Simulation summary

Mg4Zn3O7 [Imm2], +3% biaxial strain in the (010) plane | DFT-PBE | a 3.126 Å | b-axis length 4.177 Å | length of lattice vector c 21.86 Å | density 4.716 g cm⁻³ | average nearest-neighbor distance 2.089 Å | min. O–1NN distance 2.088 Å